1. C1 Mn2 Sc1 Si2 Y1 (No. 8), (010)-oriented surface, slab thickness = 9.2 Å: GGA-PBEsol workfunction 4.00 eV
2. As1 Sc1 Te1 Y1 (No. 160): SevenNet-0 (machine-learned potential) (remark: without LO-TO splitting) maximum zone-center phonon frequency (no LO-TO splitting) 185 cm^-1
3. Mg2 Si1 Zn1 (No. 38), (010)-oriented surface, slab thickness = 7.8 Å: HSE06 hybrid DFT theoretical band gap 0.00 eV
4. ZrW2O8 (Pmn21), Ta substituting for Zr, 1 in 4: optB88-vdW (remark: doubtful: it includes the strain energy of another functional's geometry) energy of substitution 2.64 eV
5. Hf1 O1 Zr1 (No. 10): r2SCAN meta-GGA density 10.16 g/cc, average nearest-neighbor distance 2.275 angstrom, average distance from Zr to its 3 nearest neighbors 2.287 angstrom, average distance from Hf to its 3 nearest neighbors 2.277 angstrom
6. Ir2Rh, (001) film, about 11 Å thick, with Au for the outermost Rh: HSE06 hybrid DFT workfunction 5.55 eV
7. Ga5 Ti4 V1 (No. 123), (110)-oriented surface, slab thickness = 3.9 Å: SevenNet-0 (machine-learned potential) surface energy σ 1.57 J m-2
8. C4 Si2 Ti1 W1 (No. 156): HSE06 hybrid DFT electronic DOS in a window of about ±0.2 eV centered on the Fermi energy 0.241 states/eV per atom